Computed values

When Sc on Si's site next to Si on C's site in 4H-SiC in P63mc (4H polytype, charge 0, spin 1/2, on the quasi-cubic site of C and the quasi-cubic site of Si, about C3v symmetry, nucleus: Sc with 4 C at 2.07 to 2.28 Å and 4 Si at 2.53 to 2.63 Å, part of the defect, 2.53 Å from the atom with the most spin) is calculated with PBEsol on HSE06 geometries (remark: not checked against measurements), the e²qQ/h of ⁴⁵Sc is -26.9 MHz.